DFT results

formula  symmetry  case  method  remark  result
amorphous In-Ga-Zn-O (In:Ga:Zn = 10:1:1)  -  In atom (bonded to 5 O and 1 H; to 5 O without the defect; 2.12 Å from the defect) at interstitial H (charge -1; as H on metal; nearest metals In at 1.8 Å, In at 2.1 Å, In at 2.8 Å, In at 2.8 Å and In at 2.8 Å)  LAK on r2SCAN geometries  such values missed their lab check, which had only other elements; a learned potential made the glass; usually not the lowest form at this charge; the sign means little, as η is near 1  quadrupole coupling C_Q of ¹¹⁵In -175 MHz
the reaction TiBr3* → TiBr2* + Br* on Si/Ti-terminated C54-TiSi2(131) (axes a < b < c)  -  -  r2SCAN+rVV10//rev-vdW-DF2  the same calculation in rev-vdW-DF2 missed its lab check  activation barrier from the adsorbed reactant 0.56 eV
orthorhombic Pb5Ba3  Cmcm  r²SCAN meta-GGA geometry, axes labelled c, a, b from longest to shortest  PBEsol + Boltzmann transport with a constant mean free path  not checked against measurements  transverse orbital magnetoresistance Δρ/ρ (averaged over three axes, with field times mean free path at 100 T nm) 3.3 %; transverse orbital magnetoresistance Δρ/ρ (averaged over three axes, with field times mean free path at 1000 T nm) 86 %; longitudinal orbital magnetoresistance Δρ/ρ (averaged over three axes, with field times mean free path at 100 T nm) 2.1 %; longitudinal orbital magnetoresistance Δρ/ρ (averaged over three axes, with field times mean free path at 1000 T nm) 34 %
amorphous In-Ga-Zn oxide (In:Ga:Zn = 2:2:1)  -  O atom (of a hydroxyl; neighbours In at 2.22 Å (which has 5 O), In at 2.28 Å (6 O), In at 2.42 Å (5 O); H at 0.973 Å; 0.97 Å from the defect) at interstitial H (charge +1; as a hydroxyl; nearest metals In at 2.6 Å, In at 2.8 Å, In at 2.9 Å, In at 3.0 Å and Ga at 3.1 Å)  r2SCAN with half a core hole  such values missed their lab check; a learned potential made the glass  shift of the onset of the O K-edge absorption (relative to the same atom without the defect) 2.10 eV; shift of the centroid of the O K-edge absorption (relative to the same atom without the defect) 1.30 eV
α-quartz SiO2  P3221  S on O's site next to interstitial O, charge +1, C1 symmetry, local vibrational mode: the only one, mainly a stretch of S-O, in a phonon gap  RPBE at r2SCAN's lattice  its lab check passed, but had no case like this  harmonic wavenumber 937 cm-1
indium zinc oxide (amorphous, 1 In per 2 Zn)  -  Zn atom (with a share of the trapped electrons; neighbours O at 1.95, 2.03 and 2.06 Å; nearest metal In at 2.62 Å; 2.6 Å from the defect) at interstitial H (charge -1; as a hydroxyl; nearest metals Zn at 2.5 Å, Zn at 2.5 Å, Zn at 2.6 Å, Zn at 2.6 Å and In at 2.7 Å)  LAK ΔSCF on r2SCAN geometries  not checked against measurements; a learned potential made the glass; it may ionize in a larger cell; metals trap two of the electrons, and in HSE06 such forms are almost never as stable as charge +1; without the cell's charged background, about 0.2 eV higher per unit of positive charge  core-level Zn 2p binding-energy shift (relative to its element's mean in the defect-free film) -0.04 eV
NH* → H* + N* on NH-precovered Ru(0001) (5.9 NH/nm²)  -  1.02 nm² surface supercell  RPBE//rev-vdW-DF2  -  activation barrier from the adsorbed reactant 1.32 eV; reverse activation barrier from the separately adsorbed products 1.42 eV; energy of the transition state less that on the clean surface, both relative to the gas 0.62 eV
O-vacancy defect near the interface of an amorphous La2O3 film on amorphous SiO2  -  0.3 Å into the amorphous SiO2 from interface 1, total charge +1, reaction: H in the O vacancy → the vacancy + H on a nearby anion  HISS + transition-state theory with a kT/h prefactor  one path at one site in one model; not checked against measurements  log10 of the zero-point-corrected forward rate per second (at 125 °C) -12.7; log10 of the zero-point-corrected forward rate per second (at 400 °C) -2.0